Computed values

DFT-r2SCAN predicts that Rb2Tl2PoO6 (C2/m) has an effective mass of electrons of 2.10 m_e.